Calculated properties

1. Zr2GeTe [P63/mmc], (10-12) surface: r2SCAN+rVV10 work function 3.37 eV
2. LaAgSe₂ [P2₁/c]: DFT-r2SCAN density 6.60 g/cm³, energy above competing phases -14 meV/atom, cohesive energy 4.50 eV/atom
3. CaFeO₄ [I4₁/a]: Boltzmann equation in r2SCAN (remark: without scattering by spins) ratio of the lattice thermal conductivity in r2SCAN at 300 K in the best direction to that in the worst 1.6, lattice thermal conductivity in r2SCAN at 300 K in the worst direction 2.22 W/(m K), mean lattice thermal conductivity at 300 K by the Boltzmann equation in r2SCAN 3.12 W/(m K)
4. AgZnGaS3 [C2221], temperature: 300: DFT-r2SCAN lattice thermal conductivity in its best direction at 300 K by the Boltzmann equation in r2SCAN 2.71 W/(m K), mean lattice thermal conductivity with one isotope of each element at 300 K by the Boltzmann equation in r2SCAN 2.52 W/(m K), share of the heat-carrying phonons' scattering that is by four-phonon collisions at 300 K by the Boltzmann equation in r2SCAN 23.0 %, free path beyond which half of the heat is carried at 300 K by the Boltzmann equation in r2SCAN 82.3 nm, lattice thermal conductivity along a at 300 K by the Boltzmann equation in r2SCAN 2.71 W/(m K), lattice thermal conductivity along b at 300 K by the Boltzmann equation in r2SCAN 2.15 W/(m K)
5. Ti₄CN₃ [I4/mmm], double counting: following, bands: r2scan, kelvin: 600, wavelength: 633: r2SCAN+DMFT at 600 K with no U on the anions, paramagnetic, from the conductivity under 0.5 eV plasma energy of the conductivity under 0.5 eV by DMFT 5.93 eV
6. wurtz-stannite Li₂CdSnS₄: DFT-r2SCAN computed band gap 2.45 eV; vs experiment: band gap 3.26 eV (orthorhombic)
7. MgZnS₂ [Pna2₁], temperature: 300: DFT-r2SCAN lattice thermal conductivity along c at 300 K by the Boltzmann equation in r2SCAN 13.45 W/(m K)
8. VFeCo₄Ga₂ [I4₁/amd]: DFT-r2SCAN shear modulus 108 GPa, Young's modulus 276 GPa
9. Ti₂NbBi [P4/mmm]: DFT-r2SCAN mean ε2 of the transitions between bands from 800 to 2500 nm 34.7, mean absorption of a small sphere in water from 700 to 1350 nm 4.05 μm² per μm³, mean absorption of a small sphere in water from 400 to 700 nm 11.2 μm² per μm³
10. SrRhP [P2₁/c]: r2SCAN+rVV10 volume 21.2 Å³ per atom
11. MoRh₂ [Pnma]: r2SCAN, from the Fermi surface mean plasma frequency 3.83 eV
12. Al₄C₃(202̄1) [P6₃mc]: DFT-r2SCAN (remark: may be polar) surface energy 1.93 J/m²
13. HfSnO₄ [P2/c]: DFT-r2SCAN electronic permittivity by r2SCAN 4.23
14. orthorhombic Ba₂In₂O₅: strained cells' levels (r2SCAN, without spin-orbit coupling) holes' deformation potential 1.8 eV
15. Ru₃Os [P6₃/mmc]: DFT-PBEsol bulk modulus 370 GPa
16. AsTeSe₃ [P2₁/m]: r2SCAN+rVV10 formation energy 0.01 eV per atom